crystal & space group & case & method & remark & result \\
\hline
L11 PtCu & R-3m & +1% biaxial strain in the (0001) plane & BLYP & - & computed VBM–CBM gap 0.0 eV \\
rock-salt HfN & - & - & DFT (PBE) & without LO-TO splitting & highest optical phonon frequency at Γ 485 cm-1 \\
A15 IrTi$_{3}$ & #223 & - & DFT (PBE) & without LO-TO splitting & highest optical phonon frequency at Γ 318 cm-1 \\
SnSi$_{2}$CGe$_{2}$ & #156 & -1% uniaxial strain along [0001] & r2SCAN meta-GGA & - & avg. transverse strain ε$_{T}$ 0.172 % \\
Sn4Pb4C5Ge3 & P3m1 & - & vdW-DF-C09 & doubtful: it includes the strain energy of another functional's geometry & ΔE$_{f}$ 0.9 eV/atom \\
ordered LiTa$_{0.5}$Nb$_{0.5}$O$_{3}$ & #146 & +2.25% biaxial strain in the (10-10) plane, other dimensions held & RPBE & doubtful & effective mass of electrons 2.73 m_e \\
Pb2HfNbO6 & P4/mmm & - & SevenNet-0 (machine-learned potential) & - & lowest q = 0 optical phonon frequency ν$_{opt}$ (minus sign if imaginary) -81.14 cm-1 \\
ordered In$_{0.5}$Al$_{0.5}$Sb & #115 & - & r2SCAN meta-GGA & - & mean atomic volume 32 Å3/atom \\